According to PBEsol, monoclinic hafnium dioxide [P2₁/c] has an electron effective mass m* of 1.28 m0. At the PBEsol level, rhombohedral ordered AlP₀.₅As₀.₅ [R3m] shows an electron effective mass m* of 0.31 m0.